Computed values

r2SCAN meta-GGA run on an extra H atom in amorphous Pd80Si20, in one cell, at the highest saddle of the easiest endless path, with nearby atoms Pd 1.70, Pd 1.71, Pd 1.81 Å away (remark: a learned potential made the glass) finished: Bader atomic charge q(H) = -0.10 e, approximate V̄_H per atom = 4.8 Å^3, greatest distance moved by a host atom (one of the palladium atoms) = 0.16 Å
r2SCAN meta-GGA run on TiAl3 in I4/mmm, H migration by the interstitial mechanism, at the highest saddle for diffusion within the (001) plane, H next to 2 Al and 1 Ti finished: q_Bader(H) = -1.06 e, QTAIM atomic basin volume of H = 7.1 Å^3
r2SCAN meta-GGA run on Rh in Fm-3m, interstitial H, most stable site, H next to 6 Rh finished: q_Bader(H) = -0.08 e, QTAIM atomic basin volume of H = 2.3 Å^3
r2SCAN meta-GGA run on one H substituting for O in amorphous In-Ga-Zn oxide (In:Ga:Zn = 1:1:4), charge 0, with H bonded to Ga at 1.68 Å, Zn at 1.75 Å, and 2.78 Å from the nearest O (remark: a learned potential made the glass) finished: Bader atomic charge of H = -0.47 e
r2SCAN meta-GGA run on InP in F-43m, cleavage through a sheet of interstitial H in the (110) plane, 8.11 H per nm² or 2 per primitive cell of the plane, neutral cell, cut between atomic planes 2.09 Å apart, with In and P outermost on both sides, with H on the relaxed surface after cleaving finished: H QTAIM charge (lower of 2 unique values) = -0.43 e, Bader charge on H (higher of 2 distinct values) = -0.33 e, minimum H-P distance = 1.414 Å, lower of the 2 distinct heights h_H of hydrogen over the uppermost host-lattice atom = 0.92 Å, height h_H relative to the uppermost host atom (maximum of 2 different values) = 1.43 Å, minimum H-In distance = 1.728 Å
r2SCAN meta-GGA run on an O vacancy holding one H in amorphous In-Ga oxide (In:Ga = 1:1), charge 0, with H bonded to Ga at 1.57 Å, and 2.61 Å from the nearest O (remark: a learned potential made the glass) finished: Bader atomic charge of H = -0.41 e
r2SCAN meta-GGA run on CNTi2 in I41/amd, tetragonal, H(i) center, most stable site, H next to 1 C finished: q_Bader(H) = -0.21 e, QTAIM atomic basin volume of H = 2.6 Å^3
r2SCAN meta-GGA run on single H atom inserted into amorphous Ru50Ta50, in one cell, at the highest saddle of the easiest endless path, with nearby atoms Ru 1.74, Ta 1.88, Ta 1.90 Å away (remark: a learned potential made the glass) finished: Bader atomic charge q(H) = -0.46 e, approximate V̄_H per atom = 2.9 Å^3, greatest distance moved by a host atom (one of the ruthenium atoms) = 0.22 Å
r2SCAN meta-GGA run on an O vacancy holding one H in amorphous In-Zn oxide (In:Zn = 5:1), charge 0, with H bonded to In at 1.91 Å, In at 1.96 Å, and 2.62 Å from the nearest O (remark: a learned potential made the glass) finished: Bader atomic charge of H = -0.47 e
r2SCAN meta-GGA run on interstitial H in amorphous In-Zn oxide (In:Zn = 1:2), charge 0, with H bonded to Zn at 1.66 Å, Zn at 1.78 Å, and 2.28 Å from the nearest O (remark: a learned potential made the glass) finished: Bader atomic charge of H = -0.24 e
r2SCAN meta-GGA run on one H substituting for O in amorphous In-Ga-Zn oxide (In:Ga:Zn = 1:1:2), charge 0, with H bonded to Ga at 1.66 Å, In at 2.17 Å, and 2.38 Å from the nearest O (remark: a learned potential made the glass) finished: Bader atomic charge of H = -0.46 e
r2SCAN meta-GGA run on single H atom inserted into amorphous Ta4N5, in one cell, at the highest saddle of the easiest endless path, with nearby atoms N 1.35, Ta 1.91, Ta 2.03 Å away (remark: a learned potential made the glass) finished: Bader atomic charge q(H) = -0.12 e, approximate V̄_H per atom = 3.8 Å^3, greatest distance moved by a host atom (one of the tantalum atoms) = 0.24 Å
r2SCAN meta-GGA run on one H substituting for O in amorphous In-Ga-Zn oxide (In:Ga:Zn = 5:1:3), charge 0, with H bonded to In at 1.84 Å, In at 1.91 Å, and 2.52 Å from the nearest O (remark: a learned potential made the glass) finished: Bader atomic charge of H = -0.44 e
r2SCAN meta-GGA run on O vacancy with one H inside, in amorphous GaZnO (cation ratio Ga:Zn = 1:5), charge 0, with H bonded to Zn at 1.67 Å, Zn at 1.69 Å, and 2.79 Å from the nearest O (remark: a learned potential made the glass) finished: Bader atomic charge of H = -0.43 e
r2SCAN meta-GGA run on ruthenium in P63/mmc, hexagonal, cleavage fracture along a (0001) sheet of H_i defects, 3.95 H per nm² or 1 per 4 primitive cells of the plane, neutral cell, cut between atomic planes 2.13 Å apart, with H on the relaxed surface after cleaving finished: q_Bader(H) = -0.28 e, minimum H-Ru distance = 1.894 Å, height h_H above the highest host surface atom = 1.07 Å
r2SCAN meta-GGA run on zirconium diboride in P6/mmm, hexagonal, H(i) center, most stable site, H next to 1 B finished: q_Bader(H) = -0.61 e, QTAIM atomic basin volume of H = 3.6 Å^3